DFT results

Calculations on atomic site-swapping disorder in cubic cobalt aluminide (space group Pm-3m, cubic) (Bragg–Williams S = 0.75 (1 perfect order, 0 complete disorder), ferromagnetic initial moments, no thermal vibrations, orientationally averaged) with PBEsol + Kubo-Greenwood (remark: not checked against measurements; functionals differ widely on it; from only two cells) yield a ρ0↑ (↑ = spin parallel to the starting moments) of 160 uOhm cm and a residual resistivity ρ_↓ of the spin channel antiparallel to the initial magnetic moments of 640 uOhm cm.